First-principles data

According to HISS, Cd₂AsBr (I4̄2d) has a theoretical smallest direct gap of 1.794 eV, a hole effective mass m$_h$* harmonically averaged over directions of 0.825 m_e, an arithmetic mean of the Voigt and Reuss shear moduli of 10.65 GPa, a polycrystalline Young's modulus (Hill) of 28.97 GPa, an elastic stiffness coefficient c$_{11}$ of 39.16 GPa and an elastic stiffness coefficient c$_{12}$ of 30.65 GPa.
According to AM05, SnPtO$_4$ (I4$_1$md) has a CBM effective mass of 0.44 m_e.